DFT results

crystal	symmetry	theory	polycrystalline shear modulus in the Voigt-Reuss-Hill approximation [GPa]	Hill Young's modulus EH [GPa]	Poisson's ratio from the Hill-averaged bulk and shear moduli	empirical-model Hv [GPa]
Ga4Al4AsSb7	Cm	PET-MAD-S 1.6 (machine-learned potential)	29.24	73.82	0.262	4.416
InGa7P6As2	Cm	GFN1-xTB (tight binding)	36.11	92.01	0.274	5.453